Calculated properties

Zn2SnAs3 (space group Cm, No. 8), ordered, space group Imm2 / r2SCAN meta-GGA / ρ 5.446 g/cm^3 / average nearest-neighbor distance ⟨d_NN⟩ 2.472 Å
D022 Mn3Ga (space group I4/mmm, No. 139) / DFT (PBEsol) (remark: not the ground state) / ρ 8.299 g/cm^3 / average nearest-neighbor distance ⟨d_NN⟩ 2.518 Å / lattice parameter a 3.717 Å / c 6.795 Å / Mn-site bond length averaged over the 14 nearest neighbours 2.675 Å [experiment: density = 7184 kg/m³ (tetragonal, 300 K, from X-ray cell), a = 3.91, c = 7.113 Å (D0_22, polycrystal, annealed at 400 C, XRD Rietveld refinement)]
FeNiSe2 (space group Pnnm, No. 58) / DFT (PBEsol) / ρ 7.695 g/cm^3 / average nearest-neighbor distance ⟨d_NN⟩ 2.427 Å / lattice parameter a 5.240 Å / cell length b 6.391 Å / c 3.511 Å / Fe-site bond length averaged over the 8 nearest neighbours 2.506 Å
Be2Si2P3As (space group P1, No. 1), P1-type order, 58% pairs of dissimilar atoms / HSE06 hybrid DFT / ρ 2.945 g/cm^3 / average nearest-neighbor distance ⟨d_NN⟩ 2.187 Å / lattice parameter a 6.304 Å / cell length b 6.309 Å / c 7.276 Å
CaCu3Si2 (space group P63/mmc) / r2SCAN meta-GGA / ρ 5.044 g/cm^3 / average nearest-neighbor distance ⟨d_NN⟩ 2.492 Å / lattice parameter a 4.008 Å / c 13.58 Å / shortest interatomic distance involving Cu 2.338 Å
MgK2SiTeSe3 (space group Cm, No. 8) / DFT (PBEsol) / ρ 3.748 g/cm^3 / average nearest-neighbor distance ⟨d_NN⟩ 2.621 Å / lattice parameter a 6.711 Å / cell length b 11.57 Å / c 6.499 Å / interaxial angle β in the conventional cell 119.6 °
TiCuNi3Al (space group Amm2, No. 38) / r2SCAN meta-GGA / ρ 7.279 g/cm^3 / average nearest-neighbor distance ⟨d_NN⟩ 2.467 Å / lattice parameter a 4.226 Å / cell length b 4.201 Å / c 8.081 Å / Ni-site bond length averaged over the 14 nearest neighbours 2.664 Å
Mg4SiGeO8 (space group F-43m, No. 216), under biaxial strain of +0.75% in the (001) plane / HSE06 hybrid DFT / ρ 3.957 g/cm^3 / average nearest-neighbor distance ⟨d_NN⟩ 1.811 Å / shortest Si nearest-neighbour distance 1.674 Å / longest center-to-vertex distance in the Si coordination polyhedron 1.674 Å / strain component in the direction normal to (001) -0.556 %
GdLi2Au3 (space group P4/mmm, No. 123) / DFT (PBEsol) / ρ 12.08 g/cm^3 / average nearest-neighbor distance ⟨d_NN⟩ 2.784 Å / lattice parameter a 3.304 Å / c 9.595 Å / Gd-site bond length averaged over the 14 nearest neighbours 3.173 Å
Ga2AlTe4 (space group P1) / DFT (PBEsol) / ρ 5.221 g/cm^3 / average nearest-neighbor distance ⟨d_NN⟩ 2.651 Å / lattice parameter a 6.850 Å / cell length b 6.855 Å / c 9.469 Å
Hg4SeS (space group R-3m, No. 166) / DFT (PBEsol) / ρ 11.01 g/cm^3 / average nearest-neighbor distance ⟨d_NN⟩ 2.774 Å / lattice parameter a 3.933 Å / c 61.69 Å / average Hg-site bond length (first coordination sphere) 2.867 Å
BeCd6Se5Te2 (space group R3m, No. 160) / HSE06 hybrid DFT / ρ 5.478 g/cm^3 / average nearest-neighbor distance ⟨d_NN⟩ 2.601 Å / lattice parameter a 4.329 Å / c 74.73 Å / Be-site bond length averaged over the 4 nearest neighbours 2.502 Å